Simulation summary

When AlPt$_{2}$HfLa [I$\bar{4}$m2] is calculated with r²SCAN, the colour CIELAB (L*) is 75, the colour CIELAB (a*) is -1, the colour CIELAB (b*) is 8 and the colour CIELAB (C*) is 8.